First-principles data

At the PET-OMat-S (machine-learned potential) level, BeZnSe2 (space group P3m1) (+4.5% shear strain between [1-100] and [0001]) shows a minimum optical phonon frequency ω_min at the Γ point (imaginary modes negative) of 72.40 cm⁻¹.
According to non-SCC DFTB (tight binding), β-Si3N4 (+2.25% uniaxial strain along [0001], other dimensions held) has a minimum optical phonon frequency ω_min at the Γ point (imaginary modes negative) of 138.2 cm⁻¹.
According to MACE-MPA-0 (machine-learned potential), WMo5Cr2N8 (space group Cm) (remark: doubtful) has a minimum optical phonon frequency ω_min at the Γ point (imaginary modes negative) of 20.82 cm⁻¹.
According to GFN1-xTB (tight binding), zinc-blende InP (space group F-43m) (+2% biaxial strain in the (001) plane) has a minimum optical phonon frequency ω_min at the Γ point (imaginary modes negative) of 322.0 cm⁻¹.
At the PBEsol level, RbBiTe2 (space group P6_3/mmc) shows a minimum optical phonon frequency ω_min at the Γ point (imaginary modes negative) of 22.57 cm⁻¹.
At the SevenNet-l3i5 (machine-learned potential) level, TaMo (space group Pm-3m) (+0.5% biaxial strain in the (111) plane) shows a minimum optical phonon frequency ω_min at the Γ point (imaginary modes negative) of 154.4 cm⁻¹.
At the LDA level, ScAl3C3 (space group P6_3/mmc) (+1% uniaxial strain along [0001]) shows a minimum optical phonon frequency ω_min at the Γ point (imaginary modes negative) of 49.86 cm⁻¹.
According to MACE-MPA-0 (machine-learned potential), tetragonal ZrO2 (+2.4% uniaxial strain along [001]) has a minimum optical phonon frequency ω_min at the Γ point (imaginary modes negative) of -53.53 cm⁻¹.
According to PBE, Pb2SnTiO6 (space group Pmm2) has a minimum optical phonon frequency ω_min at the Γ point (imaginary modes negative) of 46.83 cm⁻¹.
At the SevenNet-l3i5 (machine-learned potential) level, CuO (space group P6_3mc) (remark: doubtful: it relaxed to a cell whose proportions differ from the given one's by over 8%) shows a minimum optical phonon frequency ω_min at the Γ point (imaginary modes negative) of 50.05 cm⁻¹.
At the SevenNet-l3i5+D3(BJ) (machine-learned potential) level, LaYNb2O8 (space group I-4) shows a minimum optical phonon frequency ω_min at the Γ point (imaginary modes negative) of 89.90 cm⁻¹.
According to Stillinger-Weber (force field), a two-dimensional crystal of MoSSe (+1% biaxial strain in its plane) has a minimum optical phonon frequency ω_min at the Γ point (imaginary modes negative) of 133.5 cm⁻¹.